orthorhombic Be₂B₂O₅ [Cmc2₁, No. 36], temperature: 300; r²SCAN; c-axis κ_lat at 300 K from first-principles Boltzmann transport (r²SCAN) 87.53 W/(m K)
AgSbO3 [F-43m], temperature: 300; r²SCAN; c-axis κ_lat at 300 K from first-principles Boltzmann transport (r²SCAN) 1.57 W/(m K)
tetragonal VO(AsO₄) (vanadyl arsenate) [P4/n, No. 85], temperature: 300; r2SCAN+rVV10; c-axis κ_lat at 300 K from first-principles Boltzmann transport (r²SCAN) 4.16 W/(m K)
Au2SbAsTe2 [P21/c], temperature: 300; r2SCAN+rVV10; c-axis κ_lat at 300 K from first-principles Boltzmann transport (r²SCAN) 3.30 W/(m K)